With r2SCAN-D4//ωB97X-D3(BJ), we obtain for the gas-phase dissociative ionization e⁻ + InMe(NH2) → InMe⁺ + NH2 + 2 e⁻ (remark: not checked against measurements) a 0 K thermochemical limit for the reaction of 8.93 eV.
Calculations on NF3 adsorbed on hydroxylated hexagonal La2O3(0001) with 10.0 OH per nm² (coverage 0.83 per nm², intact) with HSE06-D3//r2SCAN+rVV10 (remark: not checked against measurements; one of several forms of this termination; the surface is metastable, as it has a lower form; at best metastable, as a reacted form is lower in r2SCAN+rVV10) yield an energy of adsorption, negative when adsorption is favorable of -0.21 eV.